{"formula": "CaFeO2", "sg": "P-421m", "xc": "r2SCAN", "bulk modulus [GPa]": 103}
{"formula": "CuBiTe2", "sg": "No. 156", "xc": "r²SCAN+rVV10", "bulk modulus [GPa]": 56}
{"formula": "MgPm", "sg": "No. 221", "xc": "r2SCAN", "bulk modulus [GPa]": 39}
{"formula": "chalcopyrite silver aluminium telluride", "xc": "r2SCAN", "bulk modulus [GPa]": 47}
{"formula": "Sn3Zn2O8", "sg": "No. 12", "xc": "r2SCAN", "bulk modulus [GPa]": 138}
{"formula": "α-calcium pentafluoroaluminate", "sg": "No. 15", "xc": "r²SCAN+rVV10", "bulk modulus [GPa]": 86}
{"formula": "Cr4InCuTe8", "sg": "No. 216", "xc": "r2SCAN", "bulk modulus [GPa]": 55}
{"formula": "Au4Ca3", "sg": "No. 148", "xc": "r²SCAN+rVV10", "bulk modulus [GPa]": 62}
{"formula": "InZnFe6N2", "sg": "No. 166", "xc": "r2SCAN", "bulk modulus [GPa]": 159}
{"formula": "Al7GaO12", "sg": "No. 148", "xc": "r²SCAN+rVV10", "bulk modulus [GPa]": 257}
{"formula": "Al9Fe3Na", "sg": "No. 12", "xc": "r2SCAN", "bulk modulus [GPa]": 93}
{"formula": "Ti6CO2", "sg": "No. 162", "xc": "r2SCAN", "bulk modulus [GPa]": 196}
{"formula": "Al2Ho2Ge3", "sg": "No. 12", "xc": "r2SCAN", "bulk modulus [GPa]": 78}
{"formula": "Zr2SrO5", "sg": "No. 63", "xc": "r2SCAN", "bulk modulus [GPa]": 150}
{"formula": "LiNd2OsO6", "sg": "P21/c", "xc": "r2SCAN", "bulk modulus [GPa]": 123}
{"formula": "PtTh6C4", "sg": "No. 12", "xc": "r²SCAN+rVV10", "bulk modulus [GPa]": 103}